Computed values

clean W(100), one impact of a neutral 15 eV He atom, incident along the normal, on a line that passes 1.63 Å from W at the top and 1.06 Å from W 1.5 Å below the top, slab at 0 K, at the moment of the greatest force on the projectile / r2SCAN+rVV10 on r2SCAN geometries (remark: not checked against measurements; one trajectory, not a mean) / relative potential energy (reference: substrate at rest, projectile far from the surface): 12.96 eV
a Si dangling bond (backed by two O and one Si) near the interface of SiO2 on Si0.75Ge0.25(110) strained to Si, 1.4 Å into the amorphous SiO2 from interface 1, total charge 0, reaction: Si• + H2 → Si-H + H / r2SCAN + transition-state theory with a kT/h prefactor (remark: one path at one site in one model; the released atom ends up bonded, not free; the same calculation in HSE06 missed its lab check) / log10 k_f (k_f in s⁻¹, ZPE-corrected) at 125 °C: 3.7 / log10 k_f (k_f in s⁻¹, ZPE-corrected) at 400 °C: 7.7 / zero-point-corrected log10 of the reverse reaction rate in s⁻¹ at 125 °C: 3.8 / zero-point-corrected log10 of the reverse reaction rate in s⁻¹ at 400 °C: 7.8